solute carbon at the asymmetric (8 -9 1 5)/(4 -3 -1 -15) interface between two hcp ruthenium grains misoriented by 86°, lowest-energy configuration from the search, coverage 1.93 nm⁻² by r²SCAN -> minimum C-Ru distance 1.97 Å, average Bader charge of the C solute atoms -0.85 e, average Voronoi volume of the C solute atoms 9.7 Å3
interstitial C at the Σ5 (310)[001] symmetric tilt grain boundary in CsCl-type RuAl, 1.18 solute atoms per nm² by r²SCAN -> minimum C-Ru distance 1.97 Å, minimum C-Al distance 2.42 Å, Bader partial charge on the C solute -0.86 e, normal expansion relative to the clean grain boundary 0.06 Å